{"compound": "MgPaF6", "space_group": "No. 87", "method": "r2SCAN meta-GGA", "sizes of spin moments (with spin-orbit coupling, Pa) [μB]": 0.74, "net spin moment (with spin-orbit coupling) [μB per formula unit]": 0.95}
{"compound": "Ba3YbInS6", "space_group": "No. 167", "method": "r2SCAN+rVV10", "sizes of spin moments (with spin-orbit coupling, Yb) [μB]": 0.68, "net spin moment (with spin-orbit coupling) [μB per formula unit]": 0.90}
{"compound": "Fe2HfGe", "space_group": "No. 225", "method": "r2SCAN meta-GGA", "sizes of spin moments (with spin-orbit coupling, Fe) [μB]": 0.28}
{"compound": "TlCeMnS3", "space_group": "No. 62", "method": "r2SCAN meta-GGA", "sizes of spin moments (with spin-orbit coupling, Ce) [μB]": 0.99, "sizes of spin moments (with spin-orbit coupling, Mn) [μB]": 4.01}
{"compound": "MnReF6", "space_group": "R-3", "method": "r2SCAN+U", "sizes of spin moments (with spin-orbit coupling, Mn) [μB]": 4.26, "sizes of spin moments (with spin-orbit coupling, Re) [μB]": 1.44, "net spin moment (with spin-orbit coupling) [μB per formula unit]": 2.06}
{"compound": "MnNpBr5", "space_group": "No. 15", "method": "r2SCAN+U", "sizes of spin moments (with spin-orbit coupling, Mn) [μB]": 4.45, "sizes of spin moments (with spin-orbit coupling, Np) [μB]": 3.67, "net spin moment (with spin-orbit coupling) [μB per formula unit]": 8.88}
{"compound": "Hf3VZn8", "space_group": "No. 160", "method": "r2SCAN meta-GGA", "sizes of spin moments (with spin-orbit coupling, V) [μB]": 2.47, "net spin moment (with spin-orbit coupling) [μB per formula unit]": 1.31}
{"compound": "CePt2Ge2", "space_group": "No. 129", "method": "r2SCAN meta-GGA", "sizes of spin moments (with spin-orbit coupling, Ce) [μB]": 0.92}
{"compound": "U3Ni2P4", "space_group": "No. 12", "method": "r2SCAN meta-GGA", "sizes of spin moments (with spin-orbit coupling, Ni) [μB]": 0.13, "net spin moment (with spin-orbit coupling) [μB per formula unit]": 6.20}
{"compound": "Ti6IrIn", "space_group": "No. 200", "method": "r2SCAN meta-GGA", "sizes of spin moments (with spin-orbit coupling, Ti) [μB]": 0.29}
{"compound": "V4CrIr", "space_group": "No. 65", "method": "r2SCAN meta-GGA", "sizes of spin moments (with spin-orbit coupling, V) [μB]": 0.42, "sizes of spin moments (with spin-orbit coupling, Cr) [μB]": 0.87}
{"compound": "NiTa2O6 (nickel tantalate)", "space_group": "No. 60", "method": "r2SCAN+U", "sizes of spin moments (with spin-orbit coupling, Ni) [μB]": 1.71, "net spin moment (with spin-orbit coupling) [μB per formula unit]": 2.00}
{"compound": "LiRaCuF6", "space_group": "No. 149", "method": "r2SCAN meta-GGA", "sizes of spin moments (with spin-orbit coupling, Cu) [μB]": 1.21}
{"compound": "K2Y2USe6", "space_group": "C2/m", "method": "r2SCAN+rVV10", "sizes of spin moments (with spin-orbit coupling, U) [μB]": 1.86}
{"compound": "RbHgPuS3", "space_group": "No. 63", "method": "r2SCAN+rVV10", "sizes of spin moments (with spin-orbit coupling, Pu) [μB]": 4.60, "net spin moment (with spin-orbit coupling) [μB per formula unit]": 4.86}
{"compound": "RbCoNpN3", "space_group": "No. 2", "method": "r2SCAN meta-GGA", "sizes of spin moments (with spin-orbit coupling, Co) [μB]": 1.27, "sizes of spin moments (with spin-orbit coupling, Np) [μB]": 1.32}